Simulation summary

Nb<sub>4</sub>N<sub>3</sub> (I4/mmm), Zn impurity, rich limits set by the pure elements or spontaneous vacancies, ignoring other compounds
functional: PBEsol on r2SCAN geometries
remark: the same calculation in r2SCAN missed its lab check
activation energy for Nb-vacancy-mediated diffusion at equilibrium under Nb-rich conditions, referenced to the most stable site: 5.48 eV
equilibrium activation energy for diffusion by the Nb vacancy mechanism, relative to its most stable site (N-rich limit): 3.44 eV